{"compound": "HfCo2RuB", "space_group": "P4/mmm", "method": "r²SCAN with spin–orbit coupling", "orbital moments (spins along c, Co) [μB]": 0.018, "orbital moments (spins along c, B) [μB]": -0.003, "orbital moments (spins along a, B) [μB]": 0.001}
{"compound": "MnN2Cl2", "space_group": "C2/m, #12", "method": "r²SCAN with spin–orbit coupling", "orbital moments (spins along [0.91 0 1], Mn) [μB]": 0.005, "orbital moments (spins along [1 0 −0.37], Mn) [μB]": 0.005}
{"compound": "MgFeRu2C", "space_group": "P4/mmm", "method": "r²SCAN with spin–orbit coupling", "orbital moments (spins along c, Fe) [μB]": 0.065, "orbital moments (spins along c, C) [μB]": 0.001, "orbital moments (spins along a, C) [μB]": -0.003}
{"compound": "Zr2MnAu", "space_group": "P4/mmm, #123", "method": "r²SCAN with spin–orbit coupling", "orbital moments (spins along c, Zr) [μB]": -0.021, "orbital moments (spins along c, Mn) [μB]": -0.002, "orbital moments (spins along a, Mn) [μB]": 0.003, "orbital moments (spins along a, Au) [μB]": 0.011}